ordered In0.5Al0.5S (I4/mcm)
functional: r²SCAN
C33: 132.7 GPa
C44: 27.99 GPa
ν_VRH: 0.222
longitudinal sound velocity v_l (polycrystalline): 4.576 km/s
polycrystalline shear wave velocity: 2.736 km/s
Debye temperature (elastic): 318.0 K

Ga7NP6 (R3m)
functional: GGA-PBEsol
E_f: -0.32 eV per atom

Al3Ti3Si2C4 (P-3m1)
functional: GGA-PBEsol
E_f: -0.34 eV per atom

Sc2Si (P-3m1)
functional: rVV10
remark: without LO-TO splitting
highest Γ-point phonon frequency: 325 1/cm

KCuCl2 (I-42d)
functional: HSE12+SOC
average volume per atom: 25.5 A^3/atom

W2IrRu (Cmmm)
functional: r²SCAN
electronic DOS in a window of about ±0.2 eV centered on the Fermi energy: 0.727 states/eV per atom
mean Fermi velocity ⟨v_F⟩: 5.651 10⁵ m/s
G_VRH: 167.1 GPa
isotropic Young's modulus in the Voigt–Reuss–Hill (VRH) scheme: 431.3 GPa
ν_VRH: 0.290
longitudinal sound velocity v_l (polycrystalline): 5.540 km/s

Fe2Pd3Zn (P4/mmm)
functional: GGA-PBEsol
C13: 149.6 GPa
C33: 253.5 GPa
C44: 106.1 GPa
largest atomic spin magnetic moment: 2.991 Bohr magnetons
ν_VRH: 0.309
longitudinal sound velocity v_l (polycrystalline): 5.324 km/s

GaNiHf4 (I422)
functional: HSE06
remark: doubtful: it includes the strain energy of another functional's geometry
E_f: -0.31 eV per atom